Simulation summary

Ga2InPAs2 (space group I-4m2) by GGA-PBEsol → hole effective mass (harmonic mean over directions) 0.068 mₑ
hafnium(IV) silicate (space group F4̄3m, No. 216) by GGA-PBEsol (remark: doubtful) → hole effective mass (harmonic mean over directions) 1.929 mₑ
magnesium metastannate (space group R32, No. 155), external pressure of 5 GPa by GGA-PBEsol → hole effective mass (harmonic mean over directions) 2.034 mₑ
ordered Ca₀.₅Sr₀.₅TiO₃ (space group Amm2, No. 38), -2% isotropic strain within the (001) plane by GGA-PBEsol → hole effective mass (harmonic mean over directions) 1.248 mₑ, strain energy Es 10.81 meV/atom, average of the two in-plane principal stresses (tension taken as positive) -7.615 GPa
Ag₃BiS₃ (space group R3c, No. 161) by GGA-PBE → hole effective mass (harmonic mean over directions) 0.524 mₑ
GeS, sheet by GLLB-SC → hole effective mass (harmonic mean over directions) 0.217 mₑ
LiBiSeTe (space group Pmn2₁, No. 31), uniaxial [001] strain of +1% by GLLB-SC → hole effective mass (harmonic mean over directions) 0.667 mₑ
LuYAl₂O₆ (space group P4/mmm, No. 123) by GGA-PBE → hole effective mass (harmonic mean over directions) 0.739 mₑ
PbCd₃Se₄ (space group R3m, No. 160) by r²SCAN → hole effective mass (harmonic mean over directions) 0.795 mₑ
In2GaAlO6 (space group Cm) by GGA-PBEsol → hole effective mass (harmonic mean over directions) 2.622 mₑ
YAl₃O₆ (space group C2/m, No. 12) by vdW-DF (remark: doubtful) → hole effective mass (harmonic mean over directions) 1.944 mₑ
ScGaIn2O6 (space group R3), +5.4% shear strain between [11-20] and [0001] by GGA-PBE (remark: doubtful) → hole effective mass (harmonic mean over directions) 2.034 mₑ
Pb2SSe, sheet by GGA-PBE (remark: doubtful) → hole effective mass (harmonic mean over directions) 0.206 mₑ
dihydrogen monoxide (space group P4₂nm, No. 102) by GLLB-SC (remark: doubtful) → hole effective mass (harmonic mean over directions) 2.678 mₑ
elpasolite Cs2LiLaCl6 (space group Fm-3m) by GGA-PBEsol (remark: doubtful) → hole effective mass (harmonic mean over directions) 1.770 mₑ
LaZrNO₂ (space group Pmma, No. 51) by GGA-PBEsol (remark: doubtful) → hole effective mass (harmonic mean over directions) 0.609 mₑ